- LiH2I (No. 11), +1.5% biaxial strain in the (001) plane, other dimensions held: rev-vdW-DF2 mean distance to the nearest neighbour 1.786 Å, shortest distance from H to its first shell of neighbours 0.766 Å, longest distance from H to its first shell of neighbours 0.766 Å
- As2S2Se (No. 160), on the lattice of Sb2S2Se: rev-vdW-DF2 mean distance to the nearest neighbour 2.680 Å, mean distance from the As site to its 6 nearest neighbours 2.725 Å
- FePdS2 (No. 187), -3% uniaxial strain along [0001], other dimensions held: PBEsol mean distance to the nearest neighbour 2.203 Å, shortest distance from S to its first shell of neighbours 2.200 Å, longest distance from S to its first shell of neighbours 2.211 Å
- V11Mo (No. 71), +1.5% uniaxial strain along [010], other dimensions held: r2SCAN mean distance to the nearest neighbour 2.574 Å, shortest distance from V to its first shell of neighbours 2.550 Å, longest distance from V to its first shell of neighbours 3.051 Å
- BiNbO4 (No. 15), +1.5% biaxial strain in the (010) plane, other dimensions held: HSE06 mean distance to the nearest neighbour 1.974 Å, shortest distance from O to its first shell of neighbours 1.866 Å, longest distance from O to its first shell of neighbours 1.920 Å
- Ta8Ge (No. 139), on the lattice of Ta8Sn: r2SCAN mean distance to the nearest neighbour 2.866 Å, mean distance from the Ge site to its 14 nearest neighbours 3.056 Å
- FrKGaAgCl6 (No. 216), on the lattice of FrKScAgCl6: HSE06 mean distance to the nearest neighbour 2.713 Å, mean distance from the Ga site to its 6 nearest neighbours 2.407 Å
- TaFe6Cd (P4/mmm), on the lattice of TaFe6Ga: PBEsol mean distance to the nearest neighbour 2.510 Å, mean distance from the Cd site to its 12 nearest neighbours 2.562 Å
- As2Te3, sheet: r2SCAN mean distance to the nearest neighbour 2.693 Å, height between the outermost atoms 6.142 Å, lattice constant a 4.017 Å, lattice constant b 10.31 Å, mean distance from the As site to its first shell of neighbours 2.816 Å
- HfZrSe10 (No. 38), -3.6% biaxial strain in the (001) plane, other dimensions held: r2SCAN+D3(BJ) mean distance to the nearest neighbour 2.527 Å, shortest distance from Hf to its first shell of neighbours 2.685 Å, longest distance from Hf to its first shell of neighbours 2.713 Å
- In2Sb2Al3As7 (No. 160), on the lattice of In2Ga2Al3As7: r2SCAN mean distance to the nearest neighbour 2.451 Å, mean distance from the Sb site to its 4 nearest neighbours 2.688 Å
- Cs2LiCrBr6 (No. 164), spins 120° spiral: PBEsol mean distance to the nearest neighbour 2.761 Å